DFT results

bare Si(001)-2×1, gain peak (mostly the symmetric Si-H stretch of SiH2 bonded to C and Si) in the infrared difference spectrum (after less before, reacting groups only, field normal to the surface, 20 cm-1 line width) of the step Si2H6(g) → Si2H5* + H* (at the two atoms of one dimer (bare Si and bare C)), 2.4 nm² cell by r2SCAN+rVV10 (remark: the product may have lower forms) => harmonic wavenumber 2172 cm-1
α-quartz SiO2 [P3221], C on Si's site next to Ge on Si's site, charge +1, C1 symmetry, local vibrational mode: the 2nd highest of 2 by RPBE at r2SCAN's lattice (remark: its lab check passed, but had no case like this) => harmonic wavenumber 1424 cm-1
β-Si3N4(0001) functionalized with NH2 at 6.0/nm² and NH at 6.0/nm², band of the antisymmetric N-H stretch of weakly hydrogen-bonded NH2 bonded to Si (the higher in wavenumber of 2 such; one mode per cell) at the reacting site after the step Mo(CO)6 → Mo(CO)5* + CO, 1.5 nm² cell by GGA-PBEsol (remark: such values missed their lab check in r2SCAN+rVV10; the product may have lower forms) => harmonic wavenumber 3531 cm-1
hydroxylated α-Al2O3(0001), with 15.3 bridging OH per nm², loss peak (mostly the O-H stretch of OH bonded to two Al; the higher in wavenumber of 2 such) in the infrared difference spectrum (after less before, reacting groups only, field normal to the surface, 20 cm-1 line width) of the step O-H* + SiH3(NSi2H6) → O-SiH3* + disilazane, 1.4 nm² cell by r2SCAN+rVV10 (remark: such values missed their lab check in r2SCAN+rVV10; the product may have lower forms) => harmonic wavenumber 3865 cm-1
ordered Hf0.5Zr0.5O2 [Pc], (Sr_Hf + C_O) complex, polar orthorhombic phase, Hf and Zr in alternate (001) planes, charge +4, at a 3-fold site of O, C1 symmetry, local vibrational mode: the highest of 5, mainly a stretch of O-C by HSE06 at r2SCAN's lattice (remark: its lab check passed, but had no case like this; the structure changed as it relaxed) => harmonic wavenumber 1587 cm-1
hydroxylated m-HfO2(-111) with 2.3 terminal and 2.3 bridging OH groups per nm², gain peak (mostly the O-H stretch of hydrogen-bonded OH bonded to two Hf) in the infrared difference spectrum (after less before, reacting groups only, field normal to the surface, 20 cm-1 line width) of the step O-H* + SiMe3Cl → O-SiMe3* + HCl, 1.3 nm² cell by r2SCAN+rVV10 (remark: such values missed their lab check in r2SCAN+rVV10; the product may have lower forms) => harmonic wavenumber 3456 cm-1
β-Ga2O3 [C2/m], (H_i + Si_Ga) complex, charge 0, at a 4-fold site of Ga, C1 symmetry, local vibrational mode: the 2nd highest of 5 by r²SCAN => harmonic wavenumber 1632 cm-1, harmonic wavenumber (D in place of the defect's H) 1174 cm-1
AlN(10-10) with NH2 and H coadsorbed one per site on all first-layer Al and N atoms respectively, band of the Hf-Cl stretch of Cl bonded to Hf (one mode per cell) at the reacting site after the step N-H* + HfCl4 → N-HfCl3* + HCl, 0.9 nm² cell by HSE06-D3(BJ) (remark: the product may have lower forms; less sure, as it couples to atoms that were held) => harmonic wavenumber 359 cm-1